Simulation summary

- OsSbSe (P2₁/c, monoclinic): DFT (r2SCAN) osmium phonon band centre 158 cm-1, antimony phonon band centre 163 cm-1, selenium phonon band centre 211 cm-1
- Cu₆MgO₈ (Fm-3m, cubic): DFT (r2SCAN) average phonon frequency ⟨ω⟩ 357 cm-1, equivalent Debye temperature for the first phonon frequency moment 685 K, largest phonon band gap 0 cm-1, zero-point energy correction 66.5 meV per atom, cv at 298 K 0.537 J g⁻¹ K⁻¹
- potassium nitrate-III: DFT (r2SCAN) potassium phonon band centre 122 cm-1, nitrogen phonon band centre 933 cm-1, oxygen phonon band centre 450 cm-1
- copper(III) oxide (Fdd2, orthorhombic): DFT (r2SCAN) copper phonon band centre 266 cm-1, oxygen phonon band centre 474 cm-1